DFT results

[r2SCAN ΔSCF on r2SCAN+rVV10 geometries] 2×1-reconstructed Si(100) slab with both atoms of every dimer singly F-terminated, surface F atom (bonded to Si, and to Ta of the adsorbate; 0.2 Å above the adsorbate-free surface's top heavy atom) beside intact adsorbed Ta(NMe2)5, adsorption density 0.85 nm⁻² (remark: its lab check passed, but had no case like this; at best metastable, as a reacted form is lower): core-level F 1s binding energy (from the vacuum level of the adsorbate-free surface, calibrated to one measured line) = 690.70 eV
[PBEsol ΔSCF on r2SCAN+rVV10 geometries] aminated monoclinic HfO₂(001) with 3.8 × 10¹⁴ cm⁻² bridging NH₂ and 3.8 × 10¹⁴ cm⁻² bridging OH, F atom (bonded to 2 Hf of the surface) of reacted hexafluorobutadiene (split into C4F5 (on O) and F (on Hf)), adsorption density 0.95 nm⁻² (remark: its lab check passed, but had no case like this; the surface is metastable, as it has a lower form; other products may be lower): core-level F 1s binding energy (from the vacuum level of the adsorbate-free surface, calibrated to one measured line) = 689.40 eV